crystal & method & specific resistance [fΩ m²] \\
\hline
Si-doped Ir Σ7(123) grain boundary (structure II, interstitial position 3) & LDA (CP2K, on a learned potential's structure, f shell: True) & 0.748 \\